Simulation summary

We ran r2SCAN+D3(BJ) on a sheet of arsenious oxide (C2, No. 5) (thickness of 2 layers) and found that its hole mass (harmonic mean over directions) is 1.105 m_e. When ordered Cs<sub>0.5</sub>K<sub>1.5</sub>H<sub>2</sub>SSe (P1, No. 1) is calculated with PBEsol, the hole mass (harmonic mean over directions) is 0.930 m_e, the median energy of the optical transitions is 7.390 eV and the energy of mixing from Cs2H2SSe and K2H2SSe in the P-1 structure is 13.30 meV/atom. We ran LDA on ordered RbNa<sub>0.5</sub>Li<sub>0.5</sub>CuAs (Pm, No. 6) and found that its hole mass (harmonic mean over directions) is 0.379 m_e. When a sheet of titanium(II) chloride (R3m, No. 160) (thickness of 4 layers) is calculated with LDA, the hole mass (harmonic mean over directions) is 0.616 m_e. We ran PBEsol on PbCa<sub>4</sub>GeO<sub>8</sub> (Cmmm, No. 65) (remark: doubtful: it relaxed to a cell whose proportions differ from the given one's by over 8%) and found that its hole mass (harmonic mean over directions) is 1.386 m_e and its energy of mixing from Ca2GeO4 and Ca2PbO4 in the I4/mmm structure is 13.72 meV/atom. We ran LDA on SrZnBiH (P3m1) and found that its hole mass (harmonic mean over directions) is 0.050 m_e. When Ni2PtF8 (C2/m) is calculated with r2SCAN+rVV10 (remark: not the ground state; doubtful), the hole mass (harmonic mean over directions) is 7.026 m_e. When Pb<sub>5</sub>SnSeTe<sub>2</sub>S<sub>3</sub> (Pm, No. 6) is calculated with PBEsol (remark: doubtful), the hole mass (harmonic mean over directions) is 0.128 m_e. When InGeO<sub>3</sub> (P-31m, No. 162) is calculated with LDA, the hole mass (harmonic mean over directions) is 0.816 m_e. When cesium chlorostannate (P-3m1, No. 164) is calculated with PBEsol (remark: doubtful), the hole mass (harmonic mean over directions) is 2.540 m_e. When TaBa<sub>3</sub>N<sub>3</sub> (Cmcm, No. 63) is calculated with PBEsol, the hole mass (harmonic mean over directions) is 0.596 m_e. When BaBiBO4 (C2/m) is calculated with r2SCAN+D3(BJ)-ATM (remark: doubtful), the hole mass (harmonic mean over directions) is 2.870 m_e.